We ran r²SCAN+U+rVV10 on the (010) surface of LuWO4 (P2/c) and found that its surface formation energy is 1.20 J m-2.
When β-PbO$_{2}$ is calculated with DFT-r2SCAN, the ΔH$_{f}$ is -0.96 eV/atom. As measured, PbO2 (P42/mnm) has a formation enthalpy of -277.4 kJ/mol, or -0.9584 eV/atom (plattnerite, 298.15 K).
We ran DFT-r2SCAN on Hg$_{2}$SnSiP$_{4}$ (I$\bar{4}$, tetragonal) and found that its atomic volume is 23.2 Å³ per atom.
We ran DFT-r2SCAN on Co$_{3}$Cu$_{5}$C (P$\bar{3}$m1, trigonal) (non-spin-polarized) and found that its computed VBM–CBM gap is 0.00 eV.
When BiTaO$_{4}$ (C2/c, monoclinic) is calculated with DFT-r2SCAN, the ΔH$_{f}$ is -2.39 eV/atom.
We ran r²SCAN0 on Sr16Hf15TeO48 (P1) and found that its computed VBM–CBM gap is 4.81 eV.
We ran DFT-r2SCAN on Mg$_{2}$CdZn$_{2}$S$_{5}$ (I$\bar{4}$m2, tetragonal) and found that its hydrogenic donor ionization energy E$_{D}$ is 58.6 meV, its donor Bohr radius is 15.9 Å and its total (electronic + ionic) dielectric constant ε$_{0}$ for screening of a point charge is 7.7.
We ran DFT-r2SCAN on CuAlBPN$_{4}$ (I$\bar{4}$, tetragonal) and found that its density is 4.53 g/cc and its cohesive energy is 5.25 eV/atom.
We ran DFT-r2SCAN on a Th$_{3}$As$_{5}$S(001) slab (C2/m, monoclinic) and found that its molecular H$_{2}$O adsorption energy (DFT, r2SCAN) is -0.82 eV.
We ran HSE06+D3 on CuI (Pnma, orthorhombic) and found that its computed minimum direct energy gap is 2.66 eV, its computed energy gap including spin-orbit interaction is 2.45 eV, its density is 6.10 g/cc and its energy relative to the most stable decomposition products is 21 meV per atom. In the lab, CuI (F-43m) shows a band gap of 2.95 eV (298 K) and a density of 5.6 g/cm³. In the lab, CuI (γ, F-43m) shows a band gap of 3.1 eV (direct).
When MgAl$_{2}$Ta$_{2}$WN$_{6}$ (Cmcm, orthorhombic) is calculated with DFT-r2SCAN, the r2SCAN high-frequency relative permittivity is 10.27.
When H at an interstitial site in B$_{2}$AsP (I$\bar{4}$2d, tetragonal) is calculated with the study of a defect (r²SCAN, against HSE06's band edges), the defect formation energy at mid-gap under the most favorable growth conditions is 3.24 eV.
When L12 PtCu$_{3}$ is calculated with DFT-r2SCAN, the atomic volume is 12.5 Å³ per atom.
When the (120) surface of Ga5As3S3 (Pna21) is calculated with r²SCAN+rVV10, the surface formation energy is 0.73 J m-2.
We ran DFT-r2SCAN on the (001) surface of Li8MgNi (P4mm) and found that its surface formation energy is 0.38 J m-2.
We ran DFT-r2SCAN on MgRh2Sn2 (P-3m1) and found that its magnetic moment is 0.00 μ_B/atom.
When a NaBeP(0001) slab (P6$_{3}$/mmc, hexagonal) is calculated with r²SCAN+rVV10, the ionization potential (IP) is 1.74 eV.
We ran DFT-HSE06 on GaPHCl (P$\bar{3}$m1, trigonal) and found that its computed VBM–CBM gap is 2.88 eV.
When In18RuMoReO36 (P3) is calculated with DFT-r2SCAN, the density is 7.19 g/cc, the energy relative to the most stable decomposition products is 21 meV per atom and the cohesive energy is 4.68 eV/atom.
When K$_{8}$Bi$_{7}$SbO$_{24}$ (R3, rhombohedral) is calculated with DFT-HSE06, the atomic volume is 16.9 Å³ per atom.
We ran rev-vdW-DF2 on KXe$_{34}$Cl (P$\bar{6}$m2, hexagonal) and found that its magnetic moment is 0.00 μ_B/atom.
When a neutral O-site vacancy (V(O)) in monoclinic MnSiAs2O6 (#14) (O-rich limit) is calculated with r²SCAN+U, the formation energy is 3.30 eV.
We ran DFT-r2SCAN on KBiSi2O4 (P-3m1) and found that its ΔH$_{f}$ is -2.33 eV/atom.
We ran DFT-r2SCAN on Sc$_{9}$Hg$_{4}$B$_{16}$ (P$\bar{6}$m2, hexagonal) and found that its computed VBM–CBM gap is 0.00 eV.
We ran r²SCAN+rVV10 on KZr$_{4}$N$_{5}$ (R$\bar{3}$m, rhombohedral) and found that its ΔH$_{f}$ is -1.77 eV/atom.
We ran DFT-r2SCAN on CsTi$_{3}$O$_{6}$ (C2/m, monoclinic) (remark: the magnetic order is undecided) and found that its maximum magnetic moment on an individual atom is 0.27 μB, its μ_0M_s is 0.08 T, its Fermi-level spin polarization magnitude is 100 % and its energetic preference for ferromagnetism over the lowest-lying alternative ordering is 0.0 meV per magnetic atom.
When RbCuHfS$_{3}$ (Cmcm, orthorhombic) is calculated with DFT-r2SCAN, the ΔH$_{f}$ is -1.49 eV/atom.
When HfWC$_{2}$ (R$\bar{3}$m, rhombohedral) is calculated with DFT-r2SCAN, the ΔH$_{f}$ is -0.50 eV/atom.
When Ge$_{17}$Se$_{2}$ (P$\bar{3}$m1, trigonal) is calculated with r²SCAN+rVV10, the magnetic moment is 0.00 μ_B/atom.
We ran DFT-r2SCAN on MnCo$_{2}$Ir$_{7}$ (Pm, monoclinic) and found that its atomic volume is 13.6 Å³ per atom.
When CsMgAs (P4/nmm, tetragonal) is calculated with optB86b-vdW, the computed VBM–CBM gap is 1.21 eV.
When Ir$_{3}$CuSn$_{4}$ (Pmn2$_{1}$, orthorhombic) is calculated with DFT-r2SCAN, the ΔH$_{f}$ is -0.20 eV/atom.